Calculated properties

Task: estimate the GGA-PBEsol result for CdMnGeO₄ in No. 74 ((001)-plane biaxial strain: -1.2%).
Answer: longest O–neighbour distance in the first coordination sphere 2.306 Å and out-of-plane strain normal to (001) 1.315 %